First-principles data

* a-InGaZnO4 obtained at a quenching rate of 3 K ps⁻¹, O atom (bonded to 2 In, 1 Ga and 1 Zn; 2.44 Å from the defect) at interstitial H (charge -1; as H on metal; nearest metals Zn at 1.6 Å, Zn at 1.7 Å, Ga at 2.7 Å, In at 2.9 Å and In at 3.3 Å): HSE06 on r²SCAN geometries (remark: such values missed their lab check; a learned potential made the glass; usually not the lowest form at this charge; the sign means little, as η is near 1) electric quadrupole coupling constant C_Q of the O-17 nucleus 2.79 MHz